{"compound": "Sr2MgZn", "space_group": "P4/mmm", "system": "(110) face, 13.7 Å film", "method": "rev-vdW-DF2", "remark": "doubtful: it includes the strain energy of another functional's geometry", "surface energy [J/m2]": 0.59}
{"compound": "Ni3Bi2Te2", "space_group": "C2/m", "system": "(110) face, 11.3 Å film", "method": "r2SCAN+rVV10", "surface energy [J/m2]": 0.75}
{"compound": "Sn5HgSe6", "space_group": "C2/m", "system": "(010) face, 12.5 Å film", "method": "optPBE-vdW", "remark": "doubtful: it includes the strain energy of another functional's geometry", "surface energy [J/m2]": 0.34}
{"compound": "TlHgCl3", "space_group": "Pnma", "system": "(100) surface, 9.1 Å film", "method": "DFT (LDA)", "remark": "doubtful: it includes the strain energy of another functional's geometry", "surface energy [J/m2]": 0.29}
{"compound": "CrRh2", "space_group": "I41/amd", "system": "(001) surface, 11.3 Å film", "method": "DFT (PBEsol)", "surface energy [J/m2]": 2.97}
{"compound": "HfMoGe", "space_group": "Pnma", "system": "(100) surface, 7.0 Å film", "method": "hybrid DFT (HSE06)", "remark": "doubtful: it includes the strain energy of another functional's geometry", "surface energy [J/m2]": 2.96}
{"compound": "RhNbO4", "space_group": "P2/c", "system": "(001) face, 10.2 Å film", "method": "MACE-MPA-0 (machine-learned potential)", "surface energy [J/m2]": 0.99}
{"compound": "Cd2Zn3S3Se2", "space_group": "Imm2", "system": "(100) face, 4.0 Å film", "method": "WC", "remark": "doubtful: it includes the strain energy of another functional's geometry", "surface energy [J/m2]": 0.43}
{"compound": "Ta2WGe3Si3", "space_group": "C2", "system": "(001) surface, 13.2 Å film", "method": "r2SCAN+D3(BJ)", "surface energy [J/m2]": 2.37}
{"compound": "Ag5Zn2Ga4", "space_group": "C2/m", "system": "(100) surface, 9.2 Å film", "method": "DFT (r2SCAN)", "surface energy [J/m2]": 1.06}
{"compound": "Sc4Rh5In", "space_group": "P4/mmm", "system": "(110) surface, 9.1 Å film", "method": "HISS", "remark": "doubtful: it includes the strain energy of another functional's geometry", "surface energy [J/m2]": 1.80}
{"compound": "TaRh2", "space_group": "I4_1/amd", "system": "(001) face, 6.0 Å film", "method": "r2SCAN+SOC", "remark": "doubtful: it includes the strain energy of another functional's geometry", "surface energy [J/m2]": 2.86}
{"compound": "Nb2W2Mo3", "space_group": "C2/m", "system": "(001) face, 21.1 Å film", "method": "PET-MAD-S 1.6 (machine-learned potential)", "surface energy [J/m2]": 3.47}
{"compound": "Y2RhNiAl", "space_group": "Imm2", "system": "(100) face, 6.2 Å film", "method": "r2SCAN+rVV10", "surface energy [J/m2]": 1.64}
{"compound": "Ag2Cr2SiS6", "space_group": "C2/m", "system": "(010) face, 10.2 Å film", "method": "PET-OMat-S (machine-learned potential)", "remark": "not the ground state", "surface energy [J/m2]": 0.55}
{"compound": "Zr2ZnIn", "space_group": "I4/mmm", "system": "(100) face, 8.7 Å film", "method": "DFT (r2SCAN)", "surface energy [J/m2]": 1.51}